4H-SiC (space group P63mc), As on Si's site next to Mg on Si's site, 4H polytype, charge +1, Cs symmetry, local vibrational mode: the highest of 4, mostly of atoms other than the defect's Mg, in a phonon gap
functional: r2SCAN
share of the mode's kinetic energy (on a C 2.07 Å from the defect's Mg): 0.66
share of the mode's kinetic energy (on the defect's Mg): 0.07

α-aluminum(III) oxide, substitutional carbon on the oxygen site paired with copper at an interstitial site (C<sub>O</sub>–Cu<sub>i</sub>), charge -1, C1 symmetry, local vibrational mode: the 2nd highest of 2
functional: r2SCAN
share of the mode's kinetic energy (on the defect's C): 0.76
share of the mode's kinetic energy (on an Al 1.91 Å from the defect's C): 0.06
angle of the motion from the c axis (for the defect's C): 80 degrees

monoclinic HfO2 (space group P21/c), In on Hf's site next to N on O's site, charge +3, at a 3-fold site of O, C1 symmetry, local vibrational mode: the highest of 2
functional: r2SCAN
share of the mode's kinetic energy (on the defect's N): 0.61
share of the mode's kinetic energy (on an O 1.35 Å from the defect's N): 0.28
share of the mode's kinetic energy (on an O 1.38 Å from the defect's N): 0.11

wurtzite GaN (space group P63mc), B on Ga's site next to Mg on Ga's site, charge -1, C1 symmetry, local vibrational mode: the 6th highest of 8, in a phonon gap
functional: r2SCAN
share of the mode's kinetic energy (on the defect's B): 0.20
share of the mode's kinetic energy (on an N 1.59 Å from the defect's B): 0.20
share of the mode's kinetic energy (on an N 1.69 Å from the defect's B): 0.14
share of the mode's kinetic energy (on an N 1.71 Å from the defect's B): 0.12
share of the mode's kinetic energy (on an N 1.67 Å from the defect's B): 0.11
share of the mode's kinetic energy (on a nearby Mg): 0.03

alpha-quartz silicon(IV) oxide (space group P3<sub>2</sub>21), substitutional carbon on the oxygen site paired with hydrogen at an interstitial site (C<sub>O</sub>–H<sub>i</sub>), charge -1, C1 symmetry, local vibrational mode: the highest of 2, mainly a stretch of C-H
functional: r2SCAN
share of the mode's kinetic energy (on the defect's H): 0.93
share of the mode's kinetic energy (on the defect's C): 0.07
angle of the motion from the c axis (for the defect's H): 83 degrees

elemental silicon-I, germanium at a substitutional site paired with hydrogen at an interstitial site (Ge<sub>Si</sub>–H<sub>i</sub>), charge -1, C3v symmetry, local vibrational mode: the highest of 2, mainly a stretch of Si-H
functional: r2SCAN
share of the mode's kinetic energy (on the defect's H): 0.98
angle of the motion from a ⟨111⟩ direction (for the defect's H): 0 degrees

2H-WS2 (space group P63/mmc), interstitial H, 2H polytype, at the measured lattice, charge 0, Cs symmetry, local vibrational mode: the 4th highest of 4, mostly of atoms other than the defect's H, in a phonon gap
functional: r2SCAN
share of the mode's kinetic energy (on an S 1.43 Å from the defect's H): 0.77
share of the mode's kinetic energy (on the defect's H): 0.06

β-trisilicon tetranitride, substitutional carbon on the silicon site paired with a silicon vacancy (C<sub>Si</sub>–V<sub>Si</sub>), charge -4, C1 symmetry, local vibrational mode: the 2nd highest of 2 found about its light atoms, in a phonon gap
functional: r2SCAN
remark: the structure may be metastable in r2SCAN; further local modes may be missing; may lie within the host's longitudinal optical band
share of the mode's kinetic energy (on the defect's C): 0.37
share of the mode's kinetic energy (on an N 1.49 Å from the defect's C): 0.11
share of the mode's kinetic energy (on a nearby Si, the higher in share of 2 such): 0.09
share of the mode's kinetic energy (on a nearby Si, the lower in share of 2 such): 0.08
share of the mode's kinetic energy (on an N 1.50 Å from the defect's C): 0.06
share of the mode's kinetic energy (on an N 1.25 Å from the defect's C): 0.05

bixbyite In2O3 (space group Ia-3), C on O's site next to interstitial H, charge +1, C1 symmetry, local vibrational mode: the highest of 6, mainly a stretch of C-H
functional: r2SCAN
share of the mode's kinetic energy (on the defect's H): 0.93
share of the mode's kinetic energy (on the defect's C): 0.07
angle of the motion from a ⟨110⟩ direction (for the defect's H): 20 degrees

CuAu-I ordered InGaAs<sub>2</sub>, substitutional silicon on the gallium site paired with hydrogen at an interstitial site (Si<sub>Ga</sub>–H<sub>i</sub>), In and Ga in alternate (001) planes (the real alloy is mostly random), charge 0, Cs symmetry, local vibrational mode: the highest of 5, mainly a stretch of Si-H
functional: r2SCAN
share of the mode's kinetic energy (on the defect's H): 0.97
share of the mode's kinetic energy (on the defect's Si): 0.03
angle of the motion from the c axis (for the defect's H): 52 degrees

HfZrO4 (space group Pc), N on O's site next to a vacancy of O, polar orthorhombic phase, Hf and Zr in alternate (001) planes, charge +3, at a 3-fold site of O, C1 symmetry, local vibrational mode: the only one, mainly a stretch of O-N
functional: r2SCAN
remark: may lie within the host's longitudinal optical band
share of the mode's kinetic energy (on the defect's N): 0.52
share of the mode's kinetic energy (on an O 1.51 Å from the defect's N): 0.39

wurtzite AlN (space group P63mc), B on Al's site next to interstitial H, charge -1, Cs symmetry, local vibrational mode: the 3rd highest of 5, a bend or wag of H across its bond to B
functional: r2SCAN
share of the mode's kinetic energy (on the defect's H): 0.95
share of the mode's kinetic energy (on an N 1.64 Å from the defect's B): 0.02
angle of the motion from the c axis (for the defect's H): 20 degrees